Simulation summary

Al6PAs3Sb2 (space group P3m1, #156), neutral phosphorus vacancy, 48 atoms/cell by vdW-DF3-opt2 → computed gap between the highest occupied and lowest unoccupied levels 0.000 eV
Y4N2STe2 (space group C2/m, #12), (010) facet, 7.9 Å thick film by vdW-DF-cx (remark: doubtful: it includes the strain energy of another functional's geometry) → specific surface energy 1.2 J m⁻²
IrRhZnGa (space group F-43m), (110) surface, 6.3 Å film by HSE (remark: doubtful: it includes the strain energy of another functional's geometry) → specific surface energy 2.0 J m⁻²
Y5S7 (space group C2/m, #12), neutral yttrium vacancy (site 3 of 3), S-rich environment, 36 atoms per supercell by r²SCAN → defect formation energy -2.1 eV